First-principles data

monoclinic HfO2 in P21/c, C on O's site next to interstitial H, on the O site with 3 Hf neighbours at a mean 2.08 Å, net spin 0 μB at charge +3 and 1 μB at charge +2, in a metastable form at charge +2 by DD-r2SCAN (remark: it has rearranged away from the named sites; one charge is never the lowest (negative U); the host also self-traps holes; such values missed their lab check) → vertical PL energy, valence band hole captured by the defect at q = +2 3.79 eV, vertical photoionization energy for hole emission from charge state +3 6.13 eV